a free-standing (010) film of 6 cation layers cut from antipolar orthorhombic (Pbca) ZrO2, indexed on a 10.1 × 5.3 × 5.1 Å cell, at -3% biaxial strain, bare
functional: one-shot HSE06 on r2SCAN+rVV10 orbitals and geometries
remark: not checked against measurements; the k-mesh can miss a band edge
two-surface average ionization energy (IE): 8.62 eV
electron affinity E$_{vac}$ − E$_{C}$ (avg. of both sides): 3.28 eV
calculated E$_{g}$ (counting any surface states): 5.34 eV

a free-standing (100) film of 6 cation layers cut from monoclinic (P21/c) Hf0.5Zr0.5O2, Hf and Zr in alternate planes, in-plane lattice relaxed, with areas as cut, bare
functional: r2SCAN+rVV10
remark: not checked against measurements; the k-mesh can miss a band edge
two-surface average ionization energy (IE): 7.55 eV
electron affinity E$_{vac}$ − E$_{C}$ (avg. of both sides): 3.56 eV
calculated E$_{g}$ (counting any surface states): 3.99 eV

a free-standing (011) film of 8 cation layers cut from monoclinic (P21/c) HfO2, with 1 × (3 O replaced by 2 N) on each face per 37 Å² cell
functional: one-shot HSE06 on r2SCAN+rVV10 orbitals and geometries
remark: this method missed its lab check; the k-mesh can miss a band edge
average bulk-referenced IP of the two surfaces: 6.69 eV